Computed values

At the BEEF-vdW level, the (100) surface of Cs2IrClBr5 (I4mm) (14.7 Å film) shows a calculated bandgap of 0.00 eV.